First-principles data

compound	case	theory	remark	result
initially bare Al(111), then modified (added F: 3.6 per nm²)	recoil ejection of F from the surface, kick along the outward normal to the F atom, which has 1 F-Al bond to the surface and is outermost, 0.83 nm² cell at 0 K, one trajectory after a recoil of 7.732 eV	r2SCAN molecular dynamics	-	attractive force drawing F back to the surface after 6.33 fs 4.07 eV/Å; attractive force drawing F back to the surface after 13.78 fs 3.21 eV/Å; attractive force drawing F back to the surface after 21.23 fs 2.34 eV/Å; attractive force drawing F back to the surface after 32.03 fs 1.49 eV/Å; attractive force drawing F back to the surface after 44.91 fs 0.67 eV/Å; attractive force drawing F back to the surface after 59.46 fs 0.33 eV/Å
fluorine-modified reconstructed m-HfO2(001), with O replaced by 2 F (0.9 per 100 Å²)	recoil ejection of F from the surface, PKA: outermost F with 2 F–Hf bonds to the surface, E_PKA = 8.717 eV, direction: outward normal, cell: 1.06 nm², temperature: 0 K, one trajectory	r2SCAN molecular dynamics	the fragment may still share charge with the slab where its flight was stopped	attractive force drawing F back to the surface after 5.85 fs 3.20 eV/Å; attractive force drawing F back to the surface after 12.29 fs 3.15 eV/Å; attractive force drawing F back to the surface after 18.37 fs 2.58 eV/Å; attractive force drawing F back to the surface after 26.67 fs 1.78 eV/Å; attractive force drawing F back to the surface after 36.1 fs 1.30 eV/Å; attractive force drawing F back to the surface after 46.57 fs 0.67 eV/Å